Simulation summary

PET-OMat-S (machine-learned potential) run on Cd₅Mg₅SrBa (Pmmm, #47) finished: wavenumber of the lowest-lying optical phonon at the Brillouin zone centre (negative if imaginary) = 30.58 1/cm